Simulation summary

According to PBEsol on HSE06 geometries, interstitial H (charge -1; 2.0 Å into the amorphous SiO2 from the Si0.75Ge0.25/SiO2 interface at the channel's lower face; nearest its centre are H at 0.0 Å, Si at 1.5 Å and O at 2.5 Å) in a stack of HfO2/SiO2/Si0.75Ge0.25(001) (channel strained to Si) (remark: atoms' shifts narrowly missed their lab check; one small model of the interface; the alloy is an ordered stand-in; atoms move off their sites) has a defect-induced initial-state ΔEB(O 1s) for one atom at a distance of 3.0 Å from the defect center of -0.13 eV, a defect-induced initial-state Si 2p binding-energy shift for one atom 3.3 Å from the defect center (lower-valued of 2 site types at that distance) of -0.48 eV, an initial-state Si 2p core-level shift (CLS) in binding energy due to the defect for a single atom at 3.3 Å from its centre (higher in value of 2 inequivalent sites there) of -0.32 eV, a defect-induced initial-state O 1s binding-energy shift for one atom 3.4 Å from the defect center (lower-valued of 2 site types at that distance) of -0.18 eV, an initial-state O 1s core-level shift (CLS) in binding energy due to the defect for a single atom at 3.4 Å from its centre (higher in value of 2 inequivalent sites there) of -0.11 eV and a defect-induced initial-state ΔEB(Si 2p) for one atom at a distance of 3.6 Å from the defect center of -1.16 eV.
According to PBEsol on HSE06+D3(BJ) geometries, an O vacancy (charge +2; 1.1 Å into the amorphous HfO2 from the interface; nearest its centre are O at 1.1 Å, Hf at 1.9 Å and Hf at 2.5 Å) in a stack of amorphous HfO2 on monolayer WS2 (remark: atoms' shifts narrowly missed their lab check; one small model of the interface; atoms move off their sites; the defect has rebonded away from its first site) has a defect-induced initial-state ΔEB(O 1s) for one atom at a distance of 1.1 Å from the defect center of 1.05 eV, a defect-induced initial-state ΔEB(Hf 4f) for one atom at a distance of 1.9 Å from the defect center of 0.89 eV, a defect-induced initial-state ΔEB(Hf 4f) for one atom at a distance of 2.5 Å from the defect center of 0.89 eV, a defect-induced initial-state ΔEB(O 1s) for one atom at a distance of 2.7 Å from the defect center of 0.55 eV, a defect-induced initial-state ΔEB(S 2p) for one atom at a distance of 2.9 Å from the defect center of 0.31 eV and a defect-induced initial-state ΔEB(O 1s) for one atom at a distance of 3.0 Å from the defect center of 0.39 eV.
At the PBEsol on HSE06 geometries level, interstitial H (charge -1; 2.2 Å into the amorphous Al2O3 from the interface; nearest its centre are H at 0.0 Å, Al at 1.7 Å and Al at 1.9 Å) in a stack of amorphous Al2O3 on amorphous SiO2 (remark: atoms' shifts narrowly missed their lab check; one small model of the interface; includes a wider rearrangement of the stack) shows a defect-induced initial-state ΔEB(O 1s) for one atom at a distance of 2.3 Å from the defect center of 0.35 eV.
According to PBEsol on HSE06 geometries, a Ge dangling bond (backed by three Si) (charge -1; 0.4 Å into the Si0.75Ge0.25 from the interface; nearest its centre are Ge at 0.0 Å, Si at 2.4 Å and Si at 2.4 Å) in a stack of SiO2/relaxed Si0.75Ge0.25(001) (remark: atoms' shifts narrowly missed their lab check; one small model of the interface; the alloy is an ordered stand-in) has a defect-induced initial-state ΔEB(O 1s) for one atom at a distance of 3.4 Å from the defect center of -0.58 eV, a defect-induced initial-state ΔEB(O 1s) for one atom at a distance of 3.6 Å from the defect center of -0.62 eV, a defect-induced ΔEB(Si 2p) (initial state, averaged over 2 atoms 3.6 Å from the defect center) of -0.34 eV, a defect-induced ΔEB(O 1s) (initial state, averaged over 2 atoms 3.7 Å from the defect center) of -0.33 eV, a defect-induced initial-state Si 2p binding-energy shift for one atom 3.9 Å from the defect center (lower-valued of 2 site types at that distance) of -0.41 eV and an initial-state Si 2p core-level shift (CLS) in binding energy due to the defect for a single atom at 3.9 Å from its centre (higher in value of 2 inequivalent sites there) of -0.34 eV.
According to PBEsol on HSE06 geometries, N on O's site with added H (charge 0; 4.9 Å into the amorphous InGa3Zn2O8 from the interface; nearest its centre are Zn at 0.8 Å, O at 1.5 Å and H at 2.1 Å) in a stack of a-HfO2/a-InGa3Zn2O8 stack (remark: atoms' shifts narrowly missed their lab check; one small model of the interface; includes a wider rearrangement of the stack) has a defect-induced initial-state ΔEB(O 1s) for one atom at a distance of 4.0 Å from the defect center of -0.02 eV, a defect-induced initial-state ΔEB(Ga 2p) for one atom at a distance of 4.3 Å from the defect center of -0.11 eV, a defect-induced initial-state ΔEB(O 1s) for one atom at a distance of 4.7 Å from the defect center of -0.01 eV and a defect-induced initial-state ΔEB(O 1s) for one atom at a distance of 5.2 Å from the defect center of -0.25 eV.
At the PBEsol on HSE06 geometries level, an O vacancy (charge +2; 0.8 Å into the monoclinic HfO2 from the interface; nearest its centre are Hf at 2.1 Å, O at 2.3 Å and Hf at 2.4 Å) in a stack of monoclinic HfO2(001) on amorphous SiO2 (remark: atoms' shifts narrowly missed their lab check; one small model of the interface) shows a defect-induced initial-state O 1s binding-energy shift for one atom 3.6 Å from the defect center (lower-valued of 2 site types at that distance) of 0.45 eV, an initial-state O 1s core-level shift (CLS) in binding energy due to the defect for a single atom at 3.6 Å from its centre (higher in value of 2 inequivalent sites there) of 0.59 eV, a defect-induced initial-state Si 2p binding-energy shift for one atom 3.7 Å from the defect center (lower-valued of 2 site types at that distance) of 0.66 eV, an initial-state Si 2p core-level shift (CLS) in binding energy due to the defect for a single atom at 3.7 Å from its centre (higher in value of 2 inequivalent sites there) of 0.72 eV and a defect-induced initial-state ΔEB(Hf 4f) for one atom at a distance of 3.8 Å from the defect center of 0.57 eV.
According to PBEsol on r²SCAN geometries, an O vacancy (1.4 Å outside the electrode's outer plane that the polarization points away from; nearest its centre are Ti at 2.0 Å, Hf at 2.1 Å and Ti at 2.2 Å) in a stack of TiN(111)/o-Hf0.5Zr0.5O2/TiN(111) capacitor (remark: atoms' shifts narrowly missed their lab check; one small model of the interface; the stack's own moments are left out) has a defect-induced ΔEB(O 1s) (initial state, averaged over 2 atoms 2.9 Å from the defect center) of 0.11 eV, a defect-induced initial-state ΔEB(N 1s) for one atom at a distance of 2.9 Å from the defect center of -0.01 eV, a defect-induced ΔEB(N 1s) (initial state, averaged over 2 atoms 3.1 Å from the defect center) of -0.08 eV, a defect-induced initial-state ΔEB(O 1s) for one atom at a distance of 3.4 Å from the defect center of -0.01 eV, a defect-induced initial-state ΔEB(Ti 2p) for one atom at a distance of 3.5 Å from the defect center of 0.02 eV and a defect-induced initial-state ΔEB(Hf 4f) for one atom at a distance of 3.6 Å from the defect center of -0.03 eV.
At the PBEsol on HSE06 geometries level, an O vacancy with 2 La in place of Hf and Zr beside it (charge -2; 0.8 Å into the orthorhombic Hf0.5Zr0.5O2 from the interface; nearest its centre are La at 1.7 Å, O at 1.9 Å and La at 1.9 Å) in a stack of o-Hf0.5Zr0.5O2(100) on a-SiO2 (remark: atoms' shifts narrowly missed their lab check; one small model of the interface; the alloy is an ordered stand-in) shows a defect-induced initial-state ΔEB(O 1s) for one atom at a distance of 4.6 Å from the defect center of -0.61 eV.
At the PBEsol on HSE06 geometries level, a Si dangling bond (backed by three O) with added S (charge -1; 2.9 Å into the amorphous SiO2 from the interface; nearest its centre are S at 1.0 Å, Si at 1.0 Å and O at 2.3 Å) in a stack of SiO2 on Si(001) (remark: atoms' shifts narrowly missed their lab check; one small model of the interface) shows a defect-induced chemical shift of the oxygen 1s binding energy (initial state, one atom, highest value among 3 environments at 3.6 Å from the defect centre) of -0.42 eV, a defect-induced initial-state ΔEB(Si 2p) for one atom at a distance of 3.6 Å from the defect center of -0.63 eV, a defect-induced ΔEB(Si 2p) (initial state, averaged over 2 atoms 3.8 Å from the defect center) of -0.79 eV, a defect-induced ΔEB(O 1s) (initial state, averaged over 2 atoms 3.8 Å from the defect center) of -0.53 eV, a defect-induced O 1s XPS binding energy shift in the initial-state approximation, averaged over the 2 atoms forming the lower-valued of 2 sets located 4.5 Å from the center of the defect of -0.61 eV and an initial-state O 1s core-level shift (CLS) in binding energy due to the defect for a single atom at 4.5 Å from its centre (higher in value of 2 inequivalent sites there) of -0.50 eV.
At the PBEsol on HSE06 geometries level, an O vacancy (charge 0; 1.0 Å into the amorphous InGaZn4O7 from the interface; nearest its centre are Ga at 1.7 Å, Zn at 1.7 Å and O at 2.9 Å) in a stack of a-Al2O3/a-InGaZn4O7 stack (remark: atoms' shifts narrowly missed their lab check; one small model of the interface; includes a wider rearrangement of the stack; atoms move off their sites) shows an initial-state contribution to the defect-induced O 1s binding-energy shift ΔEB of an individual atom 3.1 Å from the defect center (algebraically 2nd highest of 3 distinct shifts at that distance) of 0.35 eV, a defect-induced chemical shift of the oxygen 1s binding energy (initial state, one atom, highest value among 3 environments at 3.1 Å from the defect centre) of 0.71 eV, a defect-induced initial-state ΔEB(Al 2p) for one atom at a distance of 3.2 Å from the defect center of 0.43 eV, a defect-induced initial-state ΔEB(O 1s) for one atom at a distance of 3.2 Å from the defect center of 0.07 eV, a defect-induced initial-state ΔEB(Ga 2p) for one atom at a distance of 3.2 Å from the defect center of -0.28 eV and an initial-state ΔBE(O 1s) due to the defect (single atom, 3rd highest ΔBE of 3 site types 3.4 Å from defect center) of -0.44 eV.